We ran PBEsol ΔSCF on r²SCAN+rVV10 geometries on an N atom (bonded to 2 C and Ge, and to Cu of the surface) of intact adsorbed Ge(NMe2)4 on bare Cu(111) (coverage 1.14 per nm²) (remark: not checked against measurements; the hole is probably overscreened in this small cell) and found that its core-level N 1s binding-energy shift (relative to N bonded to 2 C and Ge in gaseous Ge(NMe2)4, after adding the adsorbate-free surface's work function) is 0.57 eV.

When cleavage through a sheet of interstitial O in the (111) plane of Ir [Fm$\bar{3}$m] (O coverage 3.91 atoms nm⁻² or 1 per 4 primitive 1×1 cells, no net cell charge, cleavage through a 2.22 Å interlayer gap) is calculated with r²SCAN+rVV10 on r²SCAN geometries (remark: not checked against measurements), the change in the rigid work of separation per O atom (from the pure crystal's) is -2.88 eV, the peak traction (in rigid separation, estimated at r2SCAN's peak opening) is 32.6 GPa and the relative change in the peak traction (from the pure crystal's, estimated at r2SCAN's peak opening) is -27.8 %.

We ran r²SCAN on r²SCAN+rVV10 geometries on reacted ClF3 (split into ClF2 (on O) and F (on Hf)) on surface-fluorinated monoclinic HfO$_{2}$(001) bearing 7.6 bridging fluorine atoms per square nanometer (at a coverage of 0.95/nm²) (remark: one of several forms of this termination; the surface is metastable, as it has a lower form; other products may be lower) and found that its shift of the vacuum level by the adsorbate (relative to the adsorbate-free surface) is 0.45 eV.

When an O atom (bonded to 2 Ga and 1 Zn; 3.20 Å from the defect) at an O vacancy (charge 0; the missing O was bonded to 3 Ga; nearest metals Ga at 1.4 Å, Ga at 2.2 Å, Ga at 2.8 Å, Zn at 3.3 Å and Ga at 3.3 Å) in non-crystalline Ga-Zn oxide of metal composition Ga:Zn = 2:1 is calculated with DFT-r2SCAN (remark: such values missed their lab check; a learned potential made the glass; the sign means little, as η is near 1), the quadrupole coupling C_Q of ¹⁷O is 5.44 MHz and the field-gradient asymmetry η is 0.92.